Simulation summary

crystal & space group & case & method & result & lab value \\
\hline
CsCoO$_{2}$ & I$\bar{4}$2d, No. 122 & - & r²SCAN+U & bulk modulus 61 GPa & - \\
TiRhPt$_{6}$BeSi & I4mm, No. 107 & (1 1 8) slab & r2SCAN & surface energy 2.1 J/m2 & - \\
calcite-type gallium borate & R$\bar{3}$c, No. 167 & temperature: 300 & Boltzmann equation in the hybrid HSE06 & mean lattice thermal conductivity at 300 K by the Boltzmann equation in HSE06 15.65 W/(m K); lattice thermal conductivity in its worst direction at 300 K by the Boltzmann equation in HSE06 15.54 W/(m K); ratio of the best direction's lattice thermal conductivity to the worst's at 300 K by the Boltzmann equation in HSE06 1.02; mean width of the phonons, as a share of their frequency, at 300 K by the Boltzmann equation in HSE06 1.16 %; share of the lattice thermal conductivity that is tunnelling between modes at 300 K by the Boltzmann equation in HSE06 2.57 % & - \\
PbYBiZrO$_{6}$ & P$\bar{1}$, No. 2 & - & r²SCAN+rVV10 & energy of formation -2.7 eV/atom & - \\
MgNb6O16 & P1 & temperature: 300 & Boltzmann equation in the hybrid HSE06 & mean lattice thermal conductivity at 300 K by the Boltzmann equation in HSE06 3.74 W/(m K); lattice thermal conductivity in its worst direction at 300 K by the Boltzmann equation in HSE06 3.30 W/(m K); ratio of the best direction's lattice thermal conductivity to the worst's at 300 K by the Boltzmann equation in HSE06 1.25; mean width of the phonons, as a share of their frequency, at 300 K by the Boltzmann equation in HSE06 2.79 %; share of the lattice thermal conductivity that is tunnelling between modes at 300 K by the Boltzmann equation in HSE06 23.61 % & - \\
yttrium antimonide (YSb) & F$\bar{4}$3m, No. 216 & - & r²SCAN+rVV10 & shear modulus 4 GPa; Young's modulus 12 GPa & - \\
TaTcSi & Pnma, No. 62 & - & Eliashberg theory (on r²SCAN's linear response, with PBEsol's spin-orbit correction) & Sommerfeld coefficient γ in r2SCAN, with any correction for spin-orbit coupling 5.32 mJ/(mol K²); superconducting temperature by anisotropic Eliashberg theory in r2SCAN, with any correction for spin-orbit coupling 2.9 K; electron-phonon coupling λ 0.66; superconducting temperature by isotropic Eliashberg theory 2.9 K; spread of the superconducting gap over the Fermi surface in r2SCAN, with any correction for spin-orbit coupling 36 %; London penetration depth without defects in r2SCAN, with any correction for spin-orbit coupling 110 nm & - \\
Fe$_{4}$Co$_{4}$GaAl$_{4}$Si$_{3}$ & P$\bar{4}$3m, No. 215 & - & r2SCAN & energy of formation -0.4 eV/atom & - \\
2H-silicon carbide & P6$_{3}$mc, No. 186 & - & r²SCANh & static permittivity 10 & SiC (phase not stated): static permittivity 10.03 \\
potassium hexafluoronickelate(IV) (K$_{2}$NiF$_{6}$) & P6$_{3}$mc, No. 186 & - & r2SCAN & volume 14 Å³/atom & - \\
Sr$_{4}$SnTe$_{5}$ & R$\bar{3}$m, No. 166 & - & HSE06 & calculated least direct gap 2.00 eV; calculated band gap with spin-orbit coupling 1.78 eV & - \\
In$_{2}$Bi$_{3}$ & I$\bar{4}$3d, No. 220 & - & r2SCAN & ratio of the second-greatest to the greatest of the three principal plasma energies 1; share of sunlight that a flat surface absorbs 26 %; transmittance of daylight through a film 10 nm thick 17 %; plasmonic quality −ε1/ε2 at 633 nm 0.69; reflectance at 633 nm 73 %; contrast of the reflectance between polarisations at 633 nm 0 points & - \\